α-cristobalite SiO2(101) surface with 4.9 single silanol groups per nm², C atom (in C10H23MoN3; bonded to 3 H and C; one of 6 alike) of the adsorbed product of the step O-Mo(NtBu)2(NMe2)* + O → O-Mo(NtBu)2(NMeCH2)* + OH (earlier: Mo(NtBu)2(NMe2)2 binds at O-H and loses NMe2 as HNMe2), coverage 0.61 per nm² by PBEsol ΔSCF on r²SCAN+rVV10 geometries (remark: its lab check passed, but had no case like this; the product may have lower forms) -> C 1s XPS binding energy referred to the vacuum level of the surface before adsorption and calibrated to a single measured peak 289.93 eV